Computed values

formula	symmetry	theory	result
C₁₂H₁₅NO₂	#4	r2SCAN+rVV10	nearest-neighbour bond length d(C–H) 1.08 Å; nearest-neighbour bond length d(C–O) 1.22 Å; nearest-neighbour bond length d(C–N) 1.35 Å; C–C nearest-neighbor distance 1.39 Å
Li4SrBi2	R-3m	r2SCAN shifted to the HSE06 gap	theoretical E_onset − Eg 0.52 eV; E_onset (direct absorption, α = 10/μm) 2.23 eV; α_dir(589 nm) 6.1 per μm; maximum theoretical PV efficiency for a 0.5-micrometer-thick absorber (direct absorption only) 19.7 %
ordered Zr₀.₅Ti₁.₅Mn	#123	r²SCAN	plasma energy 3.47 eV; √⟨v_F²⟩ 2.71 ×10⁵ m/s; λ × ρ0 12.1 ×10⁻¹⁶ Ω m²; minimum plasma frequency 2.40 eV; Drude plasma energy (maximum over directions) 3.89 eV; ρ0λ along the best axis 9.45 ×10⁻¹⁶ Ω m²
YGe₂	#65	r²SCAN	Y 4d projected DOS at the Fermi level (states/eV per Y atom) 0.43; Ge 4s projected DOS at the Fermi level (states/eV per Ge atom) 0.025; Ge 4p projected DOS at the Fermi level (states/eV per Ge atom) 0.33
C4H14MgN2O10P2	P21	r2SCAN+rVV10	electric field gradient Vzz at Mg 0.60 ×10²¹ V/m²; (Vxx − Vyy)/Vzz at the Mg site 0.85; modulus of the magnesium nuclear quadrupole coupling e²Qq/h 2.89 MHz; highest pure quadrupole resonance frequency of magnesium 0.783 MHz
K₂SmTmTe₄	#10	r2SCAN+rVV10	hole effective mass along [100] 0.37 m_e; hole effective mass along b 0.37 m_e; hole effective mass perpendicular to the ab plane 2.2 m_e
WN	#8	r²SCAN	volume-normalized absorption cross section of a small nanosphere in water (400–700 nm) 7.5 μm²/μm³; volume-normalized absorption cross section of a small nanosphere in water (700–1350 nm) 3.5 μm²/μm³
Yb₂FeC₄	#72	r²SCAN	C–C nearest-neighbor distance 1.33 Å; nearest-neighbour bond length d(Fe–C) 2.01 Å; nearest-neighbour bond length d(Yb–C) 2.38 Å
La₂Rh₂Sb	#127	r²SCAN	reflectivity at 450 nm 47 %; reflectivity at 550 nm 49 %; reflectivity at 633 nm 53 %; reflectivity at 650 nm 53 %
ordered La₃SbTe₁.₅Se₀.₅	#12	HSE	theoretical band-gap energy (incl. SOC) 0.00 eV
SnIrSe	#14	r²SCAN	m*_DOS (electrons) 2.2 m_e; effective DOS Nc (T = 300 K) 8.4e+19 cm⁻³; splitting between the lowest and second-lowest conduction bands 0.50 eV; mh 0.39 m_e; DOS effective mass m*_DOS (holes) 0.61 m_e; effective density of states in the valence band at room temperature 1.2e+19 cm⁻³
GaSeF	#58	r2SCAN+rVV10	electric field gradient Vzz at Ga -3.13 ×10²¹ V/m²; (Vxx − Vyy)/Vzz at the Ga site 0.09; modulus of the gallium nuclear quadrupole coupling e²Qq/h 12.9 MHz; highest pure quadrupole resonance frequency of gallium 6.48 MHz; electric field gradient Vzz at Se -13.4 ×10²¹ V/m²; (Vxx − Vyy)/Vzz at the Se site 0.21